PBE0 run on Al3GaN4 (space group P-43m) (remark: doubtful: it includes the strain energy of another functional's geometry) finished: alloy formation enthalpy from the F-43m parent compounds GaN and AlN = 0.165 meV/atom